DFT results

When orthorhombic TlLaSe₃ (Pmmn) is calculated with r²SCAN+rVV10, the magnetic moment is 0.00 μ_B/atom.

When orthorhombic LuHgSI (Pmmn) (start: r²SCAN) is calculated with GW (G0W0@r²SCAN), the computed band gap E_g is 2.94 eV.

When rhombohedral BaC₂O₂N₂ (R-3) is calculated with HSE06, the computed band gap E_g is 6.03 eV.

We ran r²SCAN+rVV10 on orthorhombic CsAgHfS₃ (Cmcm) and found that its computed band gap E_g is 1.23 eV.

When monoclinic BiSeI (P2₁/m) is calculated with r²SCAN, the high-frequency dielectric constant is 8.68.

We ran r²SCAN+rVV10, for the best-conducting or the mean polarisation on trigonal K₂CoPt₃Te₆ (P-3m1) and found that its first plasmon energy E_p (best-conducting or mean polarisation) is 12.30 eV.

We ran Boltzmann equation in PET-MAD, on a structure that the potential relaxed and DFT didn't on CsInBr2F2 (P4/mmm) (temperature: 300) and found that its isotropic average of the lattice thermal conductivity κ_l at 300 K from MLP-based BTE calculations is 1.99 W/(m·K), its largest eigenvalue of the κ_l tensor at 300 K (MLIP + BTE) is 2.44 W/(m·K), its smallest eigenvalue of κ_lat (ML potential, phonon BTE, T = 300 K) is 1.09 W/(m·K), its ratio of largest to smallest principal lattice thermal conductivity at 300 K from the phonon Boltzmann equation with a machine-learnt potential is 2.24, its isotropic average of κ_l at 300 K in the absence of isotopic disorder (MLFF-based Boltzmann transport calculation) is 2.00 W/(m·K) and its average phonon linewidth as a percentage of frequency at 300 K from a BTE calculation with a machine learning potential (MLP) is 3.5 %.

We ran HSE06 on tetragonal (PCl₄)(TeCl₅) (P4/n) and found that its computed smallest valence-to-conduction band separation at the same k-point is 2.14 eV.